DFT results

| Formula | Symmetry | Theory | Remark | Result |
|---|---|---|---|---|
| Ag1 Ba1 Cd2 | Cmcm, orthorhombic | r²SCAN | - | states at the Fermi level 0.43 per eV per atom |
| Ni4PdAlAs | P4/mmm | r²SCAN | - | electrons per atom (filled shells, Ni 3d) 8.9; band centre from the Fermi level (filled shells, Ni 3d) -1.95 eV; electrons per atom (filled shells, Pd 4d) 9.3; band centre from the Fermi level (filled shells, Pd 4d) -3.94 eV; electrons per atom (filled shells, Al 3p) 2.3; band centre from the Fermi level (filled shells, Al 3p) -4.18 eV |
| C3H6P2O3 | Pmn21 | r2SCAN+rVV10 | - | mean Bader basin volume (C) 9.5 Å³; mean Bader basin volume (H) 6.3 Å³; mean Bader basin volume (P) 17.6 Å³; mean Bader basin volume (O) 14.9 Å³ |
| Ge1 Pt2 Zr1 | Cmcm, orthorhombic | r²SCAN | - | states at the Fermi level per eV per atom of its element (Pt 5d) 0.29; states at the Fermi level per eV per atom of its element (Zr 4d) 0.64; states at the Fermi level per eV per atom of its element (Ge 4s) 0.018; states at the Fermi level per eV per atom of its element (Ge 4p) 0.31 |
| Mn2Pd5Pt2 | P-1 | r²SCAN | - | sizes of spin moments (with spin-orbit coupling, Mn) 4.07 μB |
| C$_9$H$_7$N$_7$ | Pc, monoclinic | r2SCAN+rVV10 | - | mean Bader charge (C) 0.38 e; mean Bader charge (H) 0.19 e; mean Bader charge (N) -0.68 e |
| Br6 K1 Pu1 Tl2 | P2$_1$/c, monoclinic | r2SCAN+U | - | energy above hull 18 meV/atom; density 5.25 g/cm³ |
| La2 Rh4 Sb3 Zr1 | P$\bar{4}$m2, tetragonal | r²SCAN | metallic, and in good metals electrons carry most of the heat | bulk over shear modulus 4.05; longitudinal sound speed 4.15 km/s; transverse sound speed 1.79 km/s; mean sound speed 2.02 km/s; Debye temperature 216 K; minimum lattice thermal conductivity 0.55 W/(m K) |
| Br6 Ge1 Mn1 Tl2 | R$\bar{3}$, rhombohedral | r2SCAN+U+rVV10 | - | electrons per atom (filled shells, Tl 6s) 2.0; band centre from the valence band top (filled shells, Tl 6s) -4.03 eV; electrons per atom (filled shells, Tl 6p) 0.7; electrons per atom (filled shells, Mn 3d) 5.2; band centre from the valence band top (filled shells, Mn 3d) -3.72 eV; electrons per atom (filled shells, Ge 4s) 1.9 |
| Te1 Ti3 | Pm$\bar{3}$m, cubic | r²SCAN | - | colour CIELAB (L*) 80; colour CIELAB (a*) -3; colour CIELAB (b*) 7; colour CIELAB (C*) 8 |
| Cr2 Ni1 Se4 | C2/m, monoclinic | HSE | - | calculated least direct gap 0.99 eV |
| CaRuB | P-6m2 | r²SCAN | - | states at the Fermi level 0.31 per eV per atom |
| Be1 Os1 Si1 | I4mm, tetragonal | r²SCAN | - | distance to the next valence band 2.02 eV |
| 6H-Ba3HoRu2O9 | - | r²SCAN | - | net moment without 4f moments 0.00 μB per formula unit |
| Ra2YAg5S6 | C2/m | r²SCAN | - | electrons per atom (filled shells, Ag 4d) 9.8; band centre from the valence band top (filled shells, Ag 4d) -3.61 eV; electrons per atom (filled shells, Y 4d) 1.8; electrons per atom (filled shells, S 3p) 5.1; band centre from the valence band top (filled shells, S 3p) -2.61 eV |
| I4 Li1 Y1 | C2/m, monoclinic | r2SCAN+rVV10 | - | electron mass within layers 0.69 m_e; electron density of states mass 4.8 m_e; effective density of conduction states at 300 K 2.6e+20 per cm³; distance to the next conduction band 1.24 eV; hole mass 1.5 m_e; hole mass within layers 3.3 m_e |
| Ca1 La1 Pt4 | F$\bar{4}$3m, cubic | r²SCAN | - | colour CIELAB (L*) 80; colour CIELAB (a*) 2; colour CIELAB (b*) 9; colour CIELAB (C*) 9 |
| Pt4 Rh4 V1 | I4/mmm, tetragonal | r²SCAN | - | mean Bader basin volume (V) 8.6 Å³; mean Bader basin volume (Rh) 13.8 Å³; mean Bader basin volume (Pt) 16.1 Å³ |
| At6 Ce1 Cs2 Li1 | Fm$\bar{3}$m, cubic | r2SCAN+rVV10 | - | electrons per atom (filled shells, At 6p) 5.5; band centre from the valence band top (filled shells, At 6p) -2.18 eV |
| MgCd3O4 | P-43m | r²SCAN | - | mean electron effective mass 0.19 m_e |
| Br4 Tl1 U1 | C2/c, monoclinic | r2SCAN+U | - | electron mass (along c) 0.079 m_e |
| HfZrPt | P4/mmm | r²SCAN | - | shear modulus 63.5 GPa; Young's modulus 167 GPa; Poisson ratio 0.32; density 13.1 g/cm³; hydrostatic bulk modulus 151 GPa; universal anisotropy index 0.45 |
| Na2MnSiO4 | Pc | r2SCAN+U shifted to the HSE06 gap | - | onset of direct absorption at 1 per μm 4.30 eV; calculated onset above band gap 0.28 eV; onset of direct absorption at 10 per μm 6.62 eV; direct absorption at 589 nm 0.00 per μm; efficiency of an ideal solar cell 0.5 μm thick by direct absorption 0.0 % |
| Pt2Mo-type MoNi$_2$ | - | r²SCAN | - | colour CIELAB (L*) 83; colour CIELAB (a*) -1; colour CIELAB (b*) -2; colour CIELAB (C*) 2 |